According to PBEsol, B3P2N in Imm2 has a bulk modulus of 207 GPa.

At the PBEsol level, orthorhombic InI in Cmcm (under 1 GPa) shows a bulk modulus of 27 GPa.

According to PBEsol, cubic TaTi3C4 in Pm-3m has a bulk modulus of 289 GPa.

Experiment gives ZnSe (F-43m) a bulk modulus of 62 GPa (zincblende, ultrasonic). According to PBEsol, zincblende ZnSe in F-43m has a bulk modulus of 66 GPa.

At the PBEsol level, tetragonal GaAlP2 in P-4m2 (+3.6% (110) biaxial strain) shows a bulk modulus of 74 GPa.

At the PBEsol level, tetragonal HfZrCO in P4/mmm shows a bulk modulus of 242 GPa.

According to PET-OMAD-S (machine-learned potential), half-Heusler LiAlSi has a bulk modulus of 67 GPa.

When CdSe (P63mc) at ambient pressure is measured, the bulk modulus is 53 GPa. At the PBEsol level, zincblende CdSe in F-43m (under 2 GPa) shows a bulk modulus of 61 GPa.

According to PBEsol, PtCu2 in Immm has a bulk modulus of 203 GPa.

According to PBEsol, RbAg3Cl4 in Pm-3m has a bulk modulus of 39 GPa.

At the PBEsol level, cubic RhCuAl in F-43m shows a bulk modulus of 152 GPa.

Experiment gives AlAs (F-43m) a bulk modulus of 77 GPa (zincblende). At the PBEsol level, cubic AlAs shows a bulk modulus of 72 GPa.